First-principles data

At the r2SCAN level, tetragonal YOCl (P4/nmm) shows a m_e* of 0.55 mₑ.

According to r2SCAN+rVV10, C24H8 (Cmc21) has a m_e* of 7.20 mₑ.

According to r2SCAN+rVV10, Fr2KSbI6 (Fm-3m) has a m_e* of 0.44 mₑ.

At the r2SCAN+rVV10 level, Ba2ZnPN (P21/m) shows a m_e* of 0.74 mₑ.

At the r2SCAN+rVV10 level, C5H7I3N2 (P-1) shows a m_e* of 1.10 mₑ.

At the r2SCAN level, M′-type NdTaO4 shows a m_e* of 1.50 mₑ.

At the r2SCAN+rVV10 level, Rb4RhSbCl12 (P4/mmm) shows a m_e* of 1.10 mₑ.

At the r2SCAN+U+rVV10 level, RbLiCrCl6 (C2) shows a m_e* of 2.30 mₑ.